When Cl2F2Tl2Zn in C2/m is calculated with HSE06, the calculated E_g (direct) is 4.56 eV, the calculated band gap including spin-orbit coupling is 4.30 eV and the calculated direct gap E_g,dir with spin-orbit coupling included is 4.41 eV.

When Ag2C2CdO6 in R-3 is calculated with r2SCAN, the shortest C–O bond length is 1.29 angstrom, the shortest Cd–O bond length is 2.29 angstrom and the shortest Ag–O bond length is 2.38 angstrom.

We ran r2SCAN+U on Sr2FeTiO6 in P4/mmm and found that its atomic volume is 11.7 Å3/atom.

We ran r2SCAN on Pb2EuAtF5 in P4/nmm and found that its average Bader volume of Pb is 22.8 Å³, its average Bader volume of Eu is 18.5 Å³, its average Bader volume of At is 47.8 Å³ and its average Bader volume of F is 13.2 Å³.